Simulation summary

1. low-density amorphous structure of InGaZnO4 at 5.53 grams per cubic centimetre, O atom (bonded to 1 In, 1 Ga and 1 Zn; to 1 In, 1 Ga and 2 Zn without the defect; 2.24 Å from the defect) at interstitial H (charge +1; as a hydroxyl; nearest metals Zn at 2.4 Å, In at 2.6 Å, In at 2.7 Å, Ga at 2.9 Å and In at 3.4 Å): LAK on r2SCAN geometries (remark: such values missed their lab check; a learned potential made the glass; includes a lasting rearrangement of the glass) ¹⁷O quadrupole coupling C_Q (eQV_zz/h) -4.21 MHz